amorphous InGaZnO4 of low density (5.24 g/cm³), Ga atom (neighbours O at 1.81, 1.82 and 1.85 Å; nearest metal Zn at 3.05 Å; 1.92 Å from the defect) at an O vacancy (charge +1; the missing O was bonded to 2 Ga and 2 Zn; nearest metals Ga at 1.7 Å, Ga at 1.9 Å, Zn at 2.5 Å, Zn at 3.3 Å and Zn at 3.7 Å)
functional: LAK on r2SCAN geometries
remark: a learned potential made the glass; this form is never the stable one in HSE06
s-channel spin population in the atom's projector augmented-wave sphere: 0.028 electrons
p-orbital spin population in the atom's PAW sphere: 0.047 electrons
d spin density integrated over the atom's PAW sphere: 0.014 electrons